a (0 1 0)-oriented AlAsGaSb surface (Pmm2) (film 10.5 angstroms in thickness) was studied in r2SCAN meta-GGA, where its calculated direct band gap equals 1.303 eV. Within HSE06 hybrid DFT, a (11-20) film of KRhF6 (about 8 Å thick, with Br for the outermost F) (remark: doubtful: a missing or small moment may come from starting with too little spin, or none) is found to have a calculated direct band gap of 1.143 eV. Within HISS, a (1 0 0)-oriented FrLiPo₂Zn surface (I4̄m2) (film 9.1 angstroms in thickness) is found to have a calculated direct band gap of 1.792 eV. Within HSE06+D3(BJ), a sheet of ThOI2 (R3m) (2 layers) is found to have a calculated direct band gap of 2.473 eV. Within HISS, BaSr3Sb2O (I4mm) is found to have a calculated direct band gap of 1.605 eV. Within HSE06 hybrid DFT, a (1 0 0)-oriented HgS₂TeZn₂ surface (Imm2) (film 6.0 angstroms in thickness) is found to have a calculated direct band gap of 2.481 eV. The (010) surface of GaO (Immm) (9.9 Å film) was studied in HISS, where its calculated direct band gap equals 3.827 eV. Within DFT (PBEsol), the (11-20) surface of Cs2SiH6 (P-3m1) (11.5 Å film) is found to have a calculated direct band gap of 1.884 eV. MgCdZnTe3 (Imm2) was studied in HISS, where its calculated direct band gap equals 2.479 eV. Within r2SCAN+D4, a (1 0 0)-oriented CuInMg₂S₄ surface (I4̄2m) (film 5.6 angstroms in thickness) is found to have a calculated direct band gap of 1.539 eV. Within HSE06 hybrid DFT, a (112̄0)-oriented NaSSeY surface (R3m) (film 4.0 angstroms in thickness) is found to have a calculated direct band gap of 3.813 eV. Within HSE06 hybrid DFT, a (101̄1)-oriented F₆Li₂Te surface (P3̄1m) (film 9.6 angstroms in thickness) is found to have a calculated direct band gap of 5.418 eV. Within DFT-LDA, a (0 1 0)-oriented BrHORb₂ surface (P2₁/m) (film 11.0 angstroms in thickness) is found to have a calculated direct band gap of 2.793 eV. Within DFT (PBEsol), the (010) surface of Ga2GeO5 (Cmcm) (9.8 Å film) is found to have a calculated direct band gap of 2.154 eV. Within r2SCAN meta-GGA, a sheet of Y2OBr2 (C2/m) (2 layers) (remark: doubtful: the gap is so narrow that the bands may be crossed or inverted) is found to have a calculated direct band gap of 0.216 eV. BeSe₂Zn (Pmc2₁) was studied in r2SCAN meta-GGA, where its calculated direct band gap equals 2.980 eV. Within optB88-vdW, a 2D sheet of HfSe₃Tl₂ (P2₁/m) (layer count 1) is found to have a calculated direct band gap of 0.931 eV. Within HSE06 hybrid DFT, Bi3InSe6 (P21/m) is found to have a calculated direct band gap of 1.089 eV. a (0 0 1)-oriented HgMgO₂ surface (C2/c) (film 8.0 angstroms in thickness) was studied in HISS, where its calculated direct band gap equals 4.819 eV. a (0 1 0)-oriented Ag₂CdSeSiTe₃ surface (Cm) (film 13.1 angstroms in thickness) was studied in HISS+SOC, where its calculated direct band gap equals 1.685 eV. The (101̄1) face of potassium trifluorostannate(II) (KSnF₃) (R3̄) (film 21.4 angstroms in thickness) was studied in mBEEF, where its calculated direct band gap equals 4.167 eV. B₂F₂O₃Sn (P31m) was studied in HSE06 hybrid DFT, where its calculated direct band gap equals 5.974 eV. A 2D sheet of F₄In₂Pb (I4/mmm) (number of layers: 2) was studied in HSE06 hybrid DFT, where its calculated direct band gap equals 2.436 eV. In the lab, bulk Al2O3 (α, R-3c) shows a band gap of 8.8 eV (direct). Within HSE12s, the (0 1 0) face of alumina (Al₂O₃) (P2₁/c) (film 12.0 angstroms in thickness) is found to have a calculated direct band gap of 5.372 eV. Measurements on bulk In2S3 (β, I41/amd) find a smallest direct gap of 2.0 eV (300 K, optical). A 2D sheet of indium sulfide (In₂S₃) (Pbam) (number of layers: 2) was studied in mTASK, where its calculated direct band gap equals 3.097 eV. Within TASK, a (112̄0)-oriented Al₅As₂P₂Sb surface (R3m) (film 4.0 angstroms in thickness) is found to have a calculated direct band gap of 2.872 eV. Within HSE06 hybrid DFT, KSe₂V (P6₃/mmc) is found to have a calculated direct band gap of 0.377 eV. Within DFT (PBEsol), a (112̄0)-oriented InNaSe₂ surface (R3̄m) (film 7.9 angstroms in thickness) is found to have a calculated direct band gap of 1.814 eV. The (100) surface of Cd2ZnSeTe2 (Cmc21) (19.8 Å film) was studied in sX-LDA, where its calculated direct band gap equals 1.775 eV. Within HSE06 hybrid DFT, CsGaHg₂Te₄ (I222) is found to have a calculated direct band gap of 2.063 eV and a direction-averaged hole mass mh (harmonic mean) of 0.955 m₀. Within HISS, the (010) surface of Ga2BP3 (Cm) (5.4 Å film) (remark: doubtful: the gap is so narrow that the bands may be crossed or inverted) is found to have a calculated direct band gap of 0.624 eV. a (1 1 0)-oriented Cs₂Sb surface (Pnma) (film 8.8 angstroms in thickness) was studied in HISS, where its calculated direct band gap equals 0.184 eV.